Calculated properties

HSE06 predicts that a Ga–vacancy defect pair (Ga(Hf)–Va(O)) in HfZrO₄ in Pc (polar orthorhombic phase, Hf and Zr in alternate (001) planes, charge -2, spin 1/2, on the O site with 2 Hf and 1 Zr at a mean 2.11 Å, about C1 symmetry, nucleus: O with 1 Hf at 2.02 Å, 1 Ga at 2.04 Å and 1 Zr at 2.15 Å, 4.19 Å from the atom with the most spin) has a principal component of A(¹⁷O) with the smallest absolute value of -14.9 MHz, a ¹⁷O principal hyperfine coupling constant (middle by magnitude) of -15.4 MHz, a principal component of A(¹⁷O) with the largest absolute value of -20.8 MHz and a core contribution to the ¹⁷O Fermi contact term of 0.85 MHz.
HSE06 predicts that a F–Ti defect pair (F(O)–Ti(Hf)) in HfO₂ in Pca2₁ (charge -1, spin 1, on the O site with 3 Hf at a mean 2.10 Å, about C1 symmetry, nucleus: O with 3 Hf at 2.10 to 2.16 Å and 1 Ti at 2.19 Å, 2.19 Å from the atom with the most spin) (remark: the electron may be partly the host's own) has a principal component of A(¹⁷O) with the smallest absolute value of -1.09 MHz, a ¹⁷O principal hyperfine coupling constant (middle by magnitude) of 1.66 MHz, a principal component of A(¹⁷O) with the largest absolute value of 2.86 MHz and a core contribution to the ¹⁷O Fermi contact term of 0.53 MHz.